Within HISS, triclinic Ag2Zn2AlGaSe6 (No. 1) (-4.5% uniaxial strain along [010]) is found to have a calculated direct band gap of 1.792 eV and a direction-averaged hole mass mh (harmonic mean) of 0.773 m_0.

Within GGA-PBEsol, rhombohedral Ru2Ge3 (No. 167) (remark: doubtful: the gap is so narrow that the bands may be crossed or inverted) is found to have a calculated direct band gap of 0.263 eV. In experiments on Ru2Ge3 (tetragonal high-temperature phase, P-4c2), the band gap is 0.34 eV (high-temperature phase, gap derived from resistivity, resistivity vs temperature).

alpha-tin selenide was studied in r²SCANh, where its calculated direct band gap equals 1.555 eV. Experimentally, SnSe (Pnma) has a smallest direct gap of 1.3 eV (bulk).

tetragonal BeGa2Te4 (No. 82) (+2% biaxial strain in the (001) plane, other dimensions held) was studied in HSE06, where its calculated direct band gap equals 1.856 eV, its direction-averaged hole mass mh (harmonic mean) equals 0.274 m_0, its E_strained − E_unstrained equals 5.697 meV per atom and its mean biaxial stress (tension positive) equals 1.589 GPa.

Within B3LYP, rhombohedral MgCuCl3 (No. 148) is found to have a calculated direct band gap of 4.772 eV.

Within HSE06+D3, monoclinic SnHfBr6 (No. 12) is found to have a calculated direct band gap of 3.109 eV, a GH of 8.02 GPa, an E_VRH of 20.26 GPa and a Poisson's ratio (Voigt–Reuss–Hill average) of 0.263.

cubic magnesium oxide (MgO) (No. 221) was studied in r²SCAN, where its calculated direct band gap equals 4.545 eV. As measured, MgO (rocksalt, Fm-3m) has a band gap of 7.5 eV (approximate value).

Cs2In3I2Br3 (C2/m) was studied in DD-RSH-CAM, where its calculated direct band gap equals 3.712 eV.

monoclinic zirconium trisulfide (ZrS3) (No. 11) (-0.75% uniaxial strain along [001]) was studied in rev-vdW-DF2, where its calculated direct band gap equals 1.202 eV. As measured, unstrained ZrS3 (ZrSe3 type, P21/m) has a smallest direct gap of 2.57 eV (single crystal, E perpendicular to b, optical absorption).

Within HSE06+D3, orthorhombic C8O4Te2 (No. 58) (+3% biaxial strain in the (001) plane) is found to have a calculated direct band gap of 1.744 eV.

Within HSE06, tetragonal Cu2TlIn5P4S4 (No. 121) is found to have a calculated direct band gap of 0.899 eV.

Within GGA-PBEsol, orthorhombic RbScGaF7 (No. 38) (+2.4% uniaxial strain along [001], other dimensions held) is found to have a calculated direct band gap of 4.646 eV.

Within GGA-PBEsol, trigonal CaGe2S3 (No. 164) is found to have a calculated direct band gap of 0.736 eV.

orthorhombic YHfNO2 (No. 24) (at 10 GPa) was studied in HSE06, where its calculated direct band gap equals 4.293 eV and its direction-averaged hole mass mh (harmonic mean) equals 0.974 m_0.

Within LDA, rhombohedral cesium hexafluorotantalate (CsTaF6) (No. 148) is found to have a calculated direct band gap of 6.568 eV.

Within r²SCAN0, 2H-tin disulfide (No. 164) (+1.2% shear strain between [1-100] and [11-20]) is found to have a calculated direct band gap of 3.749 eV. As measured, unstrained SnS2 (CdI2 type (C6), P-3m1) has a smallest direct gap of 2.88 eV (direct transition, optical absorption).